Calculated properties

compound; system; theory; Voronoi spin population of the atom [electrons]
Si; Co_i-B_Si, charge 0, spin 1, about C3v symmetry, nucleus: Si with 4 Si at 2.35 to 2.37 Å, 4.4 Å from the atom with the most spin, mean of 6 alike; PBEsol on HSE06 geometries; 0.012